DFT results

[r2SCAN+rVV10//rev-vdW-DF2] the reaction H2* + O* → OH* + H* on Ru(10-15) (remark: the same calculation in rev-vdW-DF2 missed its lab check): activation barrier from the separately adsorbed reactants = 0.95 eV
[RPBE//rev-vdW-DF2] the reaction MoO2(C2H5)F* + H* → MoO2F* + C2H6* on Mo(110) (remark: the saddle is only one stage's, and another may be higher; DFT didn't follow the whole path): activation barrier from the separately adsorbed reactants = 0.50 eV
[r2SCAN+rVV10//rev-vdW-DF2] step in which surface-bound cyclopentadienyl reacts with one O adatom to leave the CCHCHCHCH ring and OH bound to Rh(211) (remark: the same calculation in rev-vdW-DF2 missed its lab check; the slab's lower magnetic state isn't used): activation barrier from the separately adsorbed reactants = 1.21 eV